optB88-vdW gives a neutral V$_\text{Ge}$ center in trigonal tantalum digermanide in P3$_{2}$12 (supercell size: 27 atoms) an average DOS within approximately ±0.4 eV of the Fermi level of 0.341 states/eV per atom.
HSE06 gives the (10$\bar{1}$0) hexagonal HfMo$_{2}$N$_{3}$ surface in P6$_{3}$22 (film thickness 8.7 Å) an average DOS within approximately ±0.2 eV of the Fermi level of 0.379 states/eV per atom.
r²SCAN gives a neutral Zn-on-Co antisite in CoPtZn2 in P4/mmm (32-atom cell) an average DOS within approximately ±0.4 eV of the Fermi level of 0.320 states/eV per atom, a spin polarization near the Fermi level of -11.69 %, a total magnetization of the cell of 10.29 μB and a largest single-site spin moment (m$_{max}$) of 1.701 μB.
r²SCAN predicts that the (10$\bar{1}$0) hexagonal Ca$_{2}$Zn$_{3}$Al surface in P6$_{3}$/mmc (film thickness 14.5 Å) has an electron work function of 2.85 eV.
rVV10 predicts that W substituting for Se (site 1 of 3) in HfSe3 in P21/m (1 in 24) has an average DOS within approximately ±0.4 eV of the Fermi level of 0.235 states/eV per atom.
LDA gives a neutral V$_\text{K}$ center in orthorhombic RbKAuSb in Ama2 (32-atom simulation cell, with respect to the elemental phases) (remark: doubtful: it includes the strain energy of another functional's geometry) a formation energy of 1.53 eV.
r²SCAN gives monoclinic In$_{2}$Ga$_{6}$As$_{6}$BiP in Pm an average DOS within approximately ±0.4 eV of the Fermi level of 0.049 states/eV per atom and a mixing enthalpy with respect to R3m InGa$_{3}$As$_{3}$P and R3m InGa$_{3}$As$_{3}$Bi of 11.87 meV atom⁻¹.
GAM gives a neutral Ga-on-Y antisite in YScGa in P4/nmm (24-atom cell, from the pure elements) (remark: doubtful: it includes the strain energy of another functional's geometry) a formation energy of 1.22 eV.